Computed values

Sr4SnO6 (Cmce) was studied in DFT-r2SCAN, where its magnetization M equals 0.00 μB per atom.
W3I7 (C2/c) was studied in DFT-r2SCAN, where its magnetization M equals 0.00 μB per atom.
Within r²SCAN+rVV10, CO2 (Cmce) is found to have a magnetization M of 0.00 μB per atom.
Ca3IrO6 (R-3) was studied in DFT-r2SCAN, where its magnetization M equals 0.00 μB per atom.